Calculated properties

Within ωB97M-V with measured sublimation enthalpies and rev-vdW-DF2's formation energy of the solid, the reaction 2 Ru(acac)2(CO)2(g) + 8 H2(g) + 3 SiH4(g) → Ru2Si3(s) + 10 C2H4(g) + 4 CO(g) + 8 H2O(g) (acac: acetylacetonate) (remark: this method missed its lab check) is found to have a reaction enthalpy at 298 K of -0.58 eV.